Computed values

formula  symmetry  system  method  remark  result
Nb  Im-3m  jump of one solute Al atom into a neighboring Nb vacancy, 2.86 Å jump with fractional vector 0.5, 0.5, 0.5  RPBE  not checked against measurements  saddle-point energy relative to the initial state 0.73 eV
pristine (100) surface of TiN  -  reaction Ru(chd)(CO)3 → C9H7O3Ru* + H* (by C-H scission, on the surface's metal atoms; Ru(chd)(CO)3 = tricarbonyl(1,3-cyclohexadiene)ruthenium) at a full inhibitor layer of butanal (bound by butanal → C4H7O* + ½ H2; 5.6 per nm²), less one molecule per cell,, 1.78 nm² periodic slab model  optB88-vdW//r2SCAN+rVV10  not checked against measurements; its electronic state is in doubt  apparent activation energy relative to the separated reactants 1.47 eV; barrier height measured from the adsorbed state 2.23 eV; change in transition-state energy due to the inhibitor (inhibited − uninhibited, most favorable site on each) 1.63 eV
gaseous TaO2H⁻  -  doublet, anion of: hydridodioxotantalum  ωB97X-D3(BJ)  -  E_ZPE 0.295 eV
a vacancy of Ba paired with a vacancy of O at the 180° domain wall on (100) in tetragonal BaTiO3  -  with a and b clamped to SrTiO3, charge 0, defect at (0, 0, 0) and (-0.5, -0.5, 0) of the non-polar parent's cell, one defect per 65 Å² of wall  PBEsol on r2SCAN+rVV10 geometries  not checked against measurements; the defect partly reverses its neighbours  binding energy between defect and domain wall, E_b > 0 for attraction 0.055 eV; absolute value of the defect energy difference between the two domains 0.000 eV
bare W(110)  -  reaction [C3H7O]* + Mo(CO)6 → [C3H7O]Mo(CO)5* + CO at a full inhibitor layer of isopropanol (bound by iPrOH → C3H7O* + ½ H2; 4.0 per nm²), 1.48 nm² cell  optB88-vdW//r2SCAN+rVV10  not checked against measurements  overall reaction energy, separated reactants to separated products 0.47 eV
bulk CoCl2  R-3m  etch reaction CoCl2(s) + DME(g) → CoCl2(DME)(g) (DME = 1,2-dimethoxyethane)  r2SCAN+rVV10  -  overall reaction energy, normalised to the number of atoms removed 0.78 eV
atomic Cl adsorbed on bare Ge(100), with buckled dimers (p(2×2))  -  coverage 0.78 per nm²  rev-vdW-DF2//r2SCAN+rVV10  the same calculation in r2SCAN+rVV10 missed its lab check  adsorption energy (negative if bound) -3.20 eV; ΔE_ads relative to ½ Cl₂(g) -1.78 eV
cyclo[CCHCHCHCHCH]* to cyclo[CCCHCHCHCH]* + H* over Si-terminated C54-TiSi₂(111)  -  -  optB88-vdW//rev-vdW-DF2  the same calculation in rev-vdW-DF2 missed its lab check  forward activation barrier from the adsorbed reactant 1.29 eV
cubic Si (silicon)  Fd3̄m  Si-site Bi at the (111) ESF, charge state +1, relative to its bulk site  r2SCAN (VASP)  not checked against measurements  E_site at d = 1.2 Å from the fault center (cubic layer) 0.005 eV; relative energy of the site with local hexagonal stacking at a distance of 2.0 Å from the middle of the fault -0.076 eV; relative energy of the site with local hexagonal stacking at a distance of 4.3 Å from the middle of the fault -0.074 eV; E_site at d = 5.1 Å from the fault center (cubic layer) -0.004 eV; E_site at d = 13.8 Å from the fault center (cubic layer) -0.001 eV
wet-etch step in which aqueous OH⁻ breaks the SiH(OH)-Si bond on a Si(100)-like edge of the H-capped Si10 cage  -  3 additional explicit H₂O, etchant at 1 mol L⁻¹, associative reaction path  ωB97M-V/C-PCM//B3LYP-D4  this method missed its lab check; the change with temperature is unreliable  log10 of the pseudo-first-order Eyring rate constant per bond in s⁻¹ at 80 °C and 1 mol/L etchant 4.2
4H-silicon carbide  P6₃mc  Co incorporated on the Si sublattice, 4H polytype, hexagonal silicon site, q = -2, 3 unpaired spins, without phonon-carrier scattering, defect density 1e20 cm⁻³, orientation-averaged  HSE06 (partly with r2SCAN force constants) + T-matrix and Boltzmann transport  the same calculation in r2SCAN missed its lab check on dopants that give free carriers; the defect's scattering is probably a little low; leaves out scattering by the defect's spin or reorientation; from a small supercell, whose images affect the defect strongly  suppression of the phonon thermal conductivity at 300 K 52 %; increase in inverse thermal conductivity at 300 K 2.3 m K/kW
gaseous ClO3  -  name: chlorine trioxide  ωB97M-V//ωB97X-D3(BJ)  -  O 2p AO contribution to the excess-electron MO (optimized anion) 72 %; Cl 3p AO contribution to the excess-electron MO (optimized anion) 13 %; Cl 3s AO contribution to the excess-electron MO (optimized anion) 8 %; fraction of the relaxed anion's excess-electron orbital outside the occupied free-atom shells 7 %; RMS radius of the excess-electron orbital in the relaxed anion 1.6 Å
lone Mg adatom on a suspended h-BN sheet, one layer thick, with a tetravacancy of one N and its three neighbours, its 6 edge atoms replaced by O  -  -  r2SCAN+rVV10  not checked against measurements; the saddle is unconfirmed  activation energy for penetration of the sheet from the site where it lands 0.92 eV
HfO₂(1̄11) (monoclinic, hydroxylated, terminal OH 2.3/nm², bridging OH 2.3/nm²)  -  band of the skeletal bend at C bonded to C and three F (mixed with the skeletal bend at C bonded to C and two O; the 3rd highest in wavenumber of 4 such; 3 modes per cell) at the reacting site after the step OH* + CF3COOH → O2CCF3* + H2O, slab model with a cell area of 1.3 nm²  r2SCAN+rVV10  such values missed their lab check in r2SCAN+rVV10; the product may have lower forms  harmonic vibrational frequency (intensity-weighted average) 490 1/cm; harmonic wavenumber after deuteration (H → D) 490 1/cm
reaction EtCpH* → (EtCp)* + H* on Ni/Si-terminated NiSi(010) (axes b < a < c)  -  EtCpH: 1-ethylcyclopentadiene  harmonic transition-state theory on RPBE//rev-vdW-DF2  -  log10 of the forward rate constant in s⁻¹ at 200 °C 5.2; log10 of the forward rate constant in s⁻¹ at 300 °C 6.7; log10 of the forward rate constant in s⁻¹ at 400 °C 7.7; 300 °C reverse rate constant per site at unit coverages, log10(k/s⁻¹) 6.7; log10 of the reactive sticking probability at 300 °C -5.5
amorphous InGaZnO4 (cooled at 3 K/ps)  -  O atom (bonded to 2 In, 1 Ga and 1 Zn at 1.87 to 2.52 Å), defect-free, quenched sample 4  DFT (r2SCAN)  such values missed their lab check; a learned potential made the glass  ¹⁷O QCC (C_Q) -2.62 MHz; η (EFG) 0.61
HCl-adsorbed MgO(100) (surface density 11.4 HCl nm⁻², no preadsorbed species)  -  removal of one surface atom as MgCl2(g), in-plane supercell area: 1.41 nm2  r2SCAN+rVV10  not checked against measurements; a rebuilt layer, which a real surface needn't reach; an upper bound  lowest removal energy found among the sites, with any ligands supplied by the surface 2.95 eV
α-cristobalite SiO2(101) with 2.4 OSiMe3 and 2.4 OH per nm²  -  O atom (in O3; bonded to O, and to C of the surface; accepting an H bond from O) of reacted O3 (turned into CH3O3 (with CH3 from the slab, on Si)), coverage 0.61 per nm²  PBEsol ΔSCF on r2SCAN+rVV10 geometries  not checked against measurements; one of several forms of this termination; other products may be lower; less sure, as electrons probably drifted into a level that the hole pulls down  core-level O 1s binding-energy shift (relative to O bonded to 2 O in gaseous O3) -8.20 eV
the gas-phase dissociative electron attachment e⁻ + AlOF2 → AlOF + F⁻  -  -  CCSD(T)//ωB97X-D3(BJ)  not checked against measurements  thermodynamic energy threshold E_thr at 0 K 1.59 eV
one V atom on free-standing pristine monolayer InSe  -  -  RPBE on r2SCAN+rVV10 geometries  the same calculation in r2SCAN+rVV10 missed its lab check  maximum binding energy over all sites, relative to the free atom (positive = bound) 2.37 eV
yttrium-doped GaN, hexagonal BN-like polymorph with planarity enforced, 8.33% cation-site doping  -  0% biaxial strain relative to the wurtzite phase's (0001) plane, one Ga₄₄Y₄N₄₈ SQS cell  r2SCAN+rVV10  not checked against measurements  energy difference from the wurtzite film, E − E_film(wurtzite) 507.8 meV per formula unit
the reaction MoCp2Cl2* + O* → Mo(cyclo[CCHCHCHCH])CpCl2* + OH* on Mo(110)  -  -  optB88-vdW//rev-vdW-DF2  the same calculation in rev-vdW-DF2 missed its lab check; the path may rise further; the barrier may be far too high, as the path may not begin at the reactant's lowest pose; only an estimate, as no saddle converged; further bonds break past the saddle  activation energy E_a (reference: reactants adsorbed separately) 0.75 eV
interstitial H in amorphous In2O3  -  mean over sites, Fermi level at the conduction band minimum, against ½H2  hybrid DFT (HSE06)  a learned potential made the glass; not checked against measurements; some of its traps are shallow in r2SCAN, and may ionise in a larger cell  defect formation energy, q = -1 0.84 eV
polar o-ZrO₂ with 6.25% of the cations replaced by Ge  -  in-plane lattice fixed to the polar phase's (001) plane at +2% biaxial strain, most stable orientation of this phase, one Zr₃₀Ge₂O₆₄ special quasirandom structure  r2SCAN+rVV10  -  cell volume per cation 34.62 Å^3; mean biaxial stress (tension positive) 5.1 GPa
VN  P-6m2  neutral V vacancy, rich limits set by the pure elements or spontaneous vacancies, ignoring other compounds  optB86b-vdW on r2SCAN geometries  not checked against measurements  formation energy in the V-rich limit 4.69 eV; formation energy in the N-rich limit 1.96 eV
zinc-blende indium arsenide  -  Er incorporated on the In sublattice  hybrid DFT (HSE06)  this method missed its lab check  stable dopant charge state q (the only one) 0.00 e
EtOH adsorbed on a free sheet of graphene  -  coverage 0.77 per nm², intact  r2SCAN+rVV10  -  adsorption energy (negative if bound) -0.29 eV
the gas-phase dissociative ionization e⁻ + GaBr3(CO) → GaBr3⁺ + CO + 2 e⁻  -  -  PBE0-D3(BJ)//ωB97X-D3(BJ)  not checked against measurements  thermodynamic energy threshold E_thr at 0 K 10.51 eV
clean Ru(0001)  -  reaction MoCp2H2 → C10H11Mo* + H* (by C-H scission; MoCp2H2 = bis(cyclopentadienyl)dihydridomolybdenum), 1.01 nm² periodic slab model  RPBE//r2SCAN+rVV10  r2SCAN+rVV10 missed its lab check on barriers; crowded by its periodic images  apparent activation energy relative to the separated reactants -0.35 eV
gaseous WCl3  -  name: tungsten trichloride  ωB97M-V//ωB97X-D3(BJ)  -  energy of the optimised anion relative to the vertically formed anion -0.48 eV
one K atom on free-standing monolayer 1H-WSe2 with a vacancy of one W and three of its Se neighbours (cut from the upper face)  -  where it lands from above  r2SCAN+rVV10  -  QTAIM charge of K 0.87 e; μ_K (Hirshfeld) 0.01 μB; net spin magnetization 1 μB; minimum K–Se separation 3.36 Å; minimum K–W separation 3.70 Å
LaF₃ (0001) surface  -  reaction LaCl* + F* + HCl(g) → LaCl2* + HF(g) at a top La atom (originally bonded to 9 F), in-plane supercell area: 1.33 nm2  RPBE//r2SCAN+rVV10  not checked against measurements  ΔE of ligand uptake 0.11 eV